DFT-r2SCAN run on orthorhombic CoSmGe2 (space group Immm) finished: shear modulus = 63 GPa, Young's modulus = 161 GPa
r2SCAN+rVV10 run on β-bismuth(III) arsenate finished: shear modulus = 46 GPa, Young's modulus = 125 GPa
DFT-r2SCAN run on hexagonal zinc germanium nitride (ZnGeN2) (space group P-62m) finished: shear modulus = 64 GPa, Young's modulus = 169 GPa
DFT-r2SCAN run on orthorhombic AuCaC4 (space group Pmma) finished: shear modulus = 62 GPa, Young's modulus = 154 GPa
r2SCAN+rVV10 run on rhombohedral Bi5Te4Se2Cl2 (space group R-3m) finished: shear modulus = 7 GPa, Young's modulus = 20 GPa
DFT-r2SCAN run on tetragonal Ir5FeHf2B2 (space group P4/mbm) finished: shear modulus = 134 GPa, Young's modulus = 347 GPa
DFT-r2SCAN run on Ta5Al3C (space group P63/mcm) finished: shear modulus = 132 GPa, Young's modulus = 323 GPa
DFT-r2SCAN run on AgMg6GaSe8 (space group F-43m) finished: shear modulus = 16 GPa, Young's modulus = 43 GPa
DFT-r2SCAN run on orthorhombic Cu4BiAg2O8 (space group Cmmm) finished: shear modulus = 19 GPa, Young's modulus = 54 GPa
DFT-r2SCAN run on monoclinic Th2YC6 (space group C2/c) finished: shear modulus = 48 GPa, Young's modulus = 126 GPa
DFT-r2SCAN run on tetragonal CuPt8Cr2Mg (space group P4/mmm) finished: shear modulus = 88 GPa, Young's modulus = 231 GPa
DFT-r2SCAN run on rhombohedral Be2RuH6 (space group R-3) finished: shear modulus = 23 GPa, Young's modulus = 58 GPa